Calculated properties

Task: estimate the r2SCAN+rVV10 result for Nb1 Ta1 W5 (Fmm2).
Answer: average DOS within approximately ±0.2 eV of the Fermi level 0.394 states/eV per atom

Task: estimate the PBEsol+DMFT result for Co1 Ga4 Mn3 (P4/mmm) (+1% biaxial strain parallel to (110)).
Answer: long-time d-shell moment in the paramagnet (maximum over sites) 2.676 μ_B and maximum instantaneous local moment of a d shell 3.059 μ_B

Task: estimate the DFT-r2SCAN result for MnZnF4 (P-1) (remark: not the ground state).
Answer: net magnetization 0.83 Bohr magnetons per atom

Task: estimate the DFT-PBEsol result for Cr1 N3 V1 Zr1 (P3m1).
Answer: B0 276 GPa

Task: estimate the MACE-MPA-0 (machine-learned potential) result for Co2 Ni5 Ru2 (C2/m).
Answer: B0 220 GPa

Q: What does SCAN+rVV10 give for Rb4TeSSe4 (Cm) (+0.8% biaxial strain in the (100) plane)?
A: The average volume per atom is 34.0 Å³ per atom.

Task: estimate the DFT-r2SCAN result for Al2 Cr1 Mn1 Pt4 (P4mm).
Answer: average DOS within approximately ±0.4 eV of the Fermi level 0.399 states/eV per atom and largest atomic spin magnetic moment 3.935 μ_B

Q: What does MS0 give for Ba1 Ir1 Pt1 Si2 (I-4m2)?
A: The average DOS within approximately ±0.2 eV of the Fermi level is 0.348 states/eV per atom.

Q: What does B1WC give for Cd1 Se1 (P63/mmc) (remark: doubtful)?
A: The theoretical Eg (direct) is 1.280 eV.
Measurements on Cd1 Se1 (hexagonal, P63mc) find a band gap of 1.7 eV.

Q: What does DFT-r2SCAN give for Cd2 Pb2 Se1 Te3 (I4/mmm)?
A: The formation energy is -0.45 eV per atom.

Q: What does HSE06@PBE give for Mo1 O12 W3 (Pmm2) (at 12 gigapascals)?
A: The theoretical bandgap is 2.03 eV.

Task: estimate the DFT-r2SCAN result for C6H7N3O3 (P21/c) (-0.8% biaxial strain parallel to (001)) (remark: doubtful).
Answer: electron effective mass 3.84 m_0

Task: estimate the HSE06+D3(BJ) result for As4 S3 Se2 (C2/c).
Answer: strong-absorption edge at α = 10 × 10⁴ cm⁻¹ 2.232 eV, reflectivity at 589 nm 32.19 %, optical constant n at 589 nm 3.612, optical constant n at 193 nm 2.068 and optical constant k at λ = 193 nm 1.823

Task: estimate the SevenNet-l3i5 (machine-learned potential) result for PdPt4 (C2/m) (-1% uniaxial strain along [010]).
Answer: strain energy per atom 0.885 meV per atom and uniaxial tensile stress (negative in compression) -1.856 GPa

Task: estimate the LAK result for Ga2 S2 Te1 (I41md) (-0.5% [100] uniaxial strain).
Answer: hole effective mass (harmonic mean over directions) 1.680 m_0

Q: What does DFT (LDA) give for Al5PSb4 (R3m) (+1.5% biaxial strain in the (0001) plane, other dimensions held) (remark: doubtful: the gap is so narrow that the bands may be inverted)?
A: The hole effective mass (harmonic mean over directions) is 0.176 m_0.

Q: What does Hartree-Fock give for Ca1 Nb1 O6 V1 (Cm)?
A: The median of the optical transition energies is 17.75 eV.

Q: What does PBEsol+U give for Ca2 O4 V1 (I-42d) (moments aligned ferromagnetically)?
A: The largest atomic spin magnetic moment is 0.936 μ_B.

Q: What does DFT-r2SCAN give for Co6 Ni1 Ti5 (Immm)?
A: The cell parameter a is 3.991 Å, the unit-cell parameter b is 6.218 Å, the c-axis lattice parameter is 11.90 Å, the crystallographic density Dx is 7.329 g/cm^3, the average nearest-neighbor distance is 2.453 Å and the shortest Ni–X distance (X in the first shell) is 2.599 Å.

Task: estimate the HSE06+D3 result for Al1 Ga3 Se1 Te3 (Cm) (+1% biaxial strain parallel to (001), zero out-of-plane strain).
Answer: theoretical bandgap 1.36 eV

Task: estimate the PET-MAD-S 1.6 (machine-learned potential) result for Co2 Si3 Ti1 Zr2 (Cmc21) (+2% biaxial strain parallel to (001)).
Answer: strain energy per atom 10.76 meV per atom and mean in-plane stress (negative in compression) 5.655 GPa

Task: estimate the HSE06+D3(BJ) result for Ce1 H1 I2 (R3m).
Answer: net magnetization 0.25 Bohr magnetons per atom

Task: estimate the DFT-PBEsol result for Mg1 Mn1 Sn1 (P4/nmm) (AFM, alternating (110) planes).
Answer: net magnetization 0.00 Bohr magnetons per atom

Q: What does optPBE-vdW give for BeHg4Te5 (I-4) (+0.8% biaxial strain in the (001) plane)?
A: The average volume per atom is 34.1 Å³ per atom.